## calcium nickel nitride (CaNiN) in P42/mmc
DFT (PBEsol) results
crystal density: 4.36 g cm⁻³
energy relative to the most stable decomposition products: -103 meV atom⁻¹
Fermi-level density of states: 0.43 per eV per atom

## Ag2CuPO4 in P4/nmm
r²SCAN+rVV10 results
crystal density: 5.66 g cm⁻³
energy relative to the most stable decomposition products: 186 meV atom⁻¹
cohesive energy E_c: 4.33 eV/atom
Fermi-level density of states: 0.18 per eV per atom

## francium rubidium oxide FrRb3O in Pm-3m
DFT (r2SCAN) results
crystal density: 3.54 g cm⁻³
energy relative to the most stable decomposition products: 284 meV atom⁻¹

## tungsten molybdenum nitride WMo2N3 in P63/mcm
DFT (r2SCAN) results
crystal density: 11.54 g cm⁻³
cohesive energy E_c: 6.00 eV/atom
Fermi-level density of states: 0.339 per eV per atom

## GeRu2O5 in P21/c
DFT (r2SCAN) results
crystal density: 7.14 g cm⁻³
energy relative to the most stable decomposition products: 84 meV atom⁻¹
cohesive energy E_c: 5.10 eV/atom

## Mn2Si4O11 in P-1
r²SCAN+U+rVV10 results
crystal density: 2.86 g cm⁻³
energy relative to the most stable decomposition products: 123 meV atom⁻¹

## chromium molybdenum oxide CrMo4O15 in Cm
r²SCAN+rVV10 results
crystal density: 4.28 g cm⁻³
cohesive energy E_c: 5.50 eV/atom

## copper magnesium oxide CuMgO2 in I41/amd
DFT (r2SCAN) results
crystal density: 5.12 g cm⁻³
energy relative to the most stable decomposition products: 56 meV atom⁻¹
cohesive energy E_c: 4.64 eV/atom

## scandium ruthenium germanide ScRu3Ge in P-6
DFT (r2SCAN) results
crystal density: 9.05 g cm⁻³
energy relative to the most stable decomposition products: 115 meV atom⁻¹
cohesive energy E_c: 5.75 eV/atom
Fermi-level density of states: 0.55 per eV per atom

## CsCl-type cesium iodide
DFT (r2SCAN) results
crystal density: 4.40 g cm⁻³
cohesive energy E_c: 2.75 eV/atom
experiment: density = 4.51 g/cm³ (298 K, unactivated), cohesive energy = 124.7 kcal/mol

## copper zinc aluminum telluride CuZn2AlTe4 in I-42m
r²SCAN+rVV10 results
crystal density: 5.51 g cm⁻³
energy relative to the most stable decomposition products: 0 meV atom⁻¹
cohesive energy E_c: 3.12 eV/atom

## TaVWCrAgAl in P4/nmm
DFT (r2SCAN) results
crystal density: 10.85 g cm⁻³
energy relative to the most stable decomposition products: 100 meV atom⁻¹
cohesive energy E_c: 5.16 eV/atom
Fermi-level density of states: 0.38 per eV per atom

## Sr2MnRuO6 in P2/c
hybrid DFT (HSE06) results
crystal density: 6.12 g cm⁻³

## AgAlTi2O6 in C2/m
DFT (r2SCAN) results
crystal density: 5.02 g cm⁻³
energy relative to the most stable decomposition products: 31 meV atom⁻¹
cohesive energy E_c: 6.13 eV/atom

## cubic lead fluoride
r²SCAN+rVV10 results
crystal density: 7.96 g cm⁻³
cohesive energy E_c: 4.20 eV/atom
experiment: density = 7.76 g/cm³ (fluorite, single crystal, 298 K, X-ray density); PbF2 (phase not stated): cohesive energy = 244.2 kcal/mol

## iridium copper silicide IrCuSi2 in P-3m1
DFT (r2SCAN) results
crystal density: 9.11 g cm⁻³
energy relative to the most stable decomposition products: 83 meV atom⁻¹
cohesive energy E_c: 5.47 eV/atom
Fermi-level density of states: 0.29 per eV per atom

## intermetallic Sc4Mg3Ag3 in Cmmm
DFT (r2SCAN) results
crystal density: 4.59 g cm⁻³
energy relative to the most stable decomposition products: 35 meV atom⁻¹
cohesive energy E_c: 3.13 eV/atom
Fermi-level density of states: 0.76 per eV per atom

## β-gallium telluride
r²SCAN+rVV10 results
crystal density: 5.38 g cm⁻³
cohesive energy E_c: 3.18 eV/atom
experiment: GaTe (monoclinic, C2/m): density = 5.44 g/cm³

## yttrium gold fluoride YAuF6 in P4212
DFT (r2SCAN) results
crystal density: 5.87 g cm⁻³
energy relative to the most stable decomposition products: 28 meV atom⁻¹
cohesive energy E_c: 4.41 eV/atom

## YCuTeS in Pnma
r²SCAN+rVV10 results
crystal density: 5.37 g cm⁻³
energy relative to the most stable decomposition products: 52 meV atom⁻¹
cohesive energy E_c: 4.85 eV/atom

## lithium cobalt oxide Li2CoO2 in P-3m1
r²SCAN+U results
crystal density: 4.07 g cm⁻³
energy relative to the most stable decomposition products: 6 meV atom⁻¹

## CaZnHf2N4 in P2/m
DFT (r2SCAN) results
crystal density: 8.57 g cm⁻³
energy relative to the most stable decomposition products: 33 meV atom⁻¹
cohesive energy E_c: 5.89 eV/atom

## Ba3Sb2P4 in P-1
DFT (r2SCAN) results
crystal density: 4.43 g cm⁻³
energy relative to the most stable decomposition products: 94 meV atom⁻¹
cohesive energy E_c: 3.63 eV/atom
Fermi-level density of states: 0.07 per eV per atom

## lithium iron arsenate (LiFeAsO4) in Pc
r²SCAN+U results
crystal density: 3.66 g cm⁻³